{"formula": "beta-zinc metaphosphate", "xc": "r2SCAN + SOC", "magnitude of the valence-band spin splitting [meV]": 3, "CB spin splitting [meV]": 0.00}
{"formula": "trigonal Br6Ca2Sn", "sg": "P-31m", "xc": "r2SCAN+rVV10", "avg. Bader charge (Ca) [e]": 1.56, "avg. Bader charge (Sn) [e]": 1.18, "avg. Bader charge (Br) [e]": -0.72}
{"formula": "triclinic C14H10ClNO3S", "sg": "P-1", "xc": "r2SCAN+rVV10", "electron DOS mass mde [m_e]": 12, "effective density of states for electrons at room temperature [cm⁻³]": 1e+21, "energy separation between the two lowest conduction bands [eV]": 0.01, "effective hole mass [m_e]": 5.1, "m*_DOS,h [m_e]": 5.1, "hole effective density of states (Nv) at room temperature [cm⁻³]": 2.9e+20}
{"formula": "RbKBi2S4", "sg": "C2", "xc": "r2SCAN+rVV10 shifted to the HSE06 gap", "calculated absorption threshold measured from the band-gap energy [eV]": 0.19, "direct absorption edge (α = 10 μm⁻¹) [eV]": 3.10, "α_dir(589 nm) [per μm]": 0.00, "ideal solar cell efficiency η (thickness L = 0.5 μm, direct absorption) [%]": 12.4}